Calculations on tetragonal WSi2 [I4/mmm] with HSE06 + SOC yield a thermopower S (undoped, T = 300 K) of 0 uV/K, a thermopower S (undoped, T = 600 K) of 0 uV/K and a thermopower S (undoped, T = 900 K) of 0 uV/K. Calculations on CaZnTi2O6 [C2/c] with DFT (r2SCAN) (remark: without LO-TO splitting) yield a highest phonon wavenumber at q = 0 (without LO–TO splitting) of 845 1/cm. Calculations on ScGaO3 [C2/c, no. 15] with DFT (r2SCAN) yield an orientationally averaged static dielectric constant ε(0) of 12.3, a mean polar phonon frequency of 78 meV and an average phonon energy of 48 meV. With r²SCAN + SOC, we obtain for holes in SrAu2P4 [Fddd] (remark: The undoped crystal's own electrons and holes change the coefficient by 10 μV/K or more up to 10¹⁸ per cm³ at 300 K, up to 10¹⁹ at 600 K and up to 10²⁰ at 900 K, and the second set's often at heavier doping and lower temperature too. Those values hang on the gap, and on giving electrons and holes the same relaxation time. r2SCAN usually makes a gap too narrow. HSE06 gives these bands a gap of 0.45 eV) a S (300 K, doping 1e+18 cm⁻³) of 396 uV/K, a S (300 K, doping 1e+19 cm⁻³) of 318 uV/K, a S (300 K, doping 1e+20 cm⁻³) of 126 uV/K and a S (300 K, doping 1e+21 cm⁻³) of 17 uV/K. With r²SCAN+U, we obtain for Sr2YFe3O8 [P4/mmm, no. 123] an ω_max of 774 1/cm, an arithmetic mean of the phonon frequencies of 312 1/cm, a TD derived from the average phonon frequency of 598 K, a width of the largest phonon bandgap of 0 1/cm, a ZPE of 57.9 meV/atom and a cV(298 K) of 0.506 J g⁻¹ K⁻¹. Calculations on Sn7GeO16 [Immm] with r²SCAN + SOC yield a Seebeck coefficient S (undoped, DOS scattering, 900 K) of -990 uV/K. Calculations on hole carriers in C3H12NNaO8P2 [P-1, no. 2] with HSE06 + SOC (remark: The holes are so heavy that they may hop rather than move in bands, which the calculation assumes) yield a S (900 K, doping 1e+18 cm⁻³) of 734 uV/K, a S (900 K, doping 1e+19 cm⁻³) of 536 uV/K, a S (900 K, doping 1e+20 cm⁻³) of 336 uV/K and a S (900 K, doping 1e+21 cm⁻³) of 124 uV/K. Calculations on KAgNpS3 [Cmcm, no. 63] with DFT (r2SCAN) yield a r.m.s. amplitude of vibration of neptunium parallel to the a axis at 298 K of 0.075 angstrom, an rms displacement of Np along the b axis at 298 K of 0.111 angstrom, a Np c-axis RMS displacement at 298 K of 0.078 angstrom, a r.m.s. amplitude of vibration of sulfur parallel to the a axis at 298 K of 0.101 angstrom, an rms displacement of S along the b axis at 298 K of 0.116 angstrom and a S c-axis RMS displacement at 298 K of 0.102 angstrom.